| Formula | Symmetry | Case | Theory | Remark | Result |
|---|---|---|---|---|---|
| Co | P63/mmc | interstitial N, ferromagnetic, most stable site, N next to 6 Co, N taken from NH3 with release of H2 | r2SCAN on rescaled RPBE geometries | the same calculation in RPBE missed its lab check on heats of solution; this functional tends to overestimate metals' moments | solution energy E_sol excluding zero-point energy 1.73 eV; dissolution energy with RPBE zero-point correction 1.31 eV |
| NbN (niobium nitride) | P-6m2, #187 | Co dopant on a N site | optB86b-vdW on r2SCAN geometries | not checked against measurements | solution energy of Co relative to bulk Co and N₂ 7.38 eV |